First-principles data

- GeSiN2O(1 0 0) surface (P2_1), 19.3 Å film: PBE calculated band gap 2.94 eV
- YScN2 (yttrium scandium nitride) (C2/m), (0 1 0) facet, 8.3 Å film: PBE calculated band gap 0.33 eV
- ordered In0.5Ga0.5S (P6_3mc): r2SCAN+D4 calculated band gap 1.51 eV
- Ga2SeS (P3m1), sheet, 1 layer: optB88-vdW calculated band gap 2.33 eV
- ordered Cd0.75Hg0.25Te (P-43m): PBEsol+D3 (remark: doubtful: the gap is so narrow that the bands may be crossed or inverted) calculated band gap 0.07 eV; vs experiment: Cd0.75Hg0.25Te (alloy, F-43m): optical gap 1.15 eV (film, electrodeposited as x = 0.72, annealed at 300 C with Hg loss, optical absorption)
- rutile (TiO2), (0 0 1) facet, 4.5 Å film: PBE calculated band gap 1.39 eV; vs experiment: bulk TiO2 (rutile, P42/mnm): band gap 3.0 eV (bulk)
- intermetallic PdNi(11-20) surface (R-3m), 8.0 Å film: PBE calculated band gap 0.00 eV
- C (R-3m), 2D sheet, 1 layer: HSEsol calculated band gap 0.00 eV; vs experiment: C (graphene): band gap 0.5 eV (monolayer, film, epitaxial layer periodically bonded to SiC substrate, grown at 1360 C; not free-standing graphene, angle-resolved photoemission)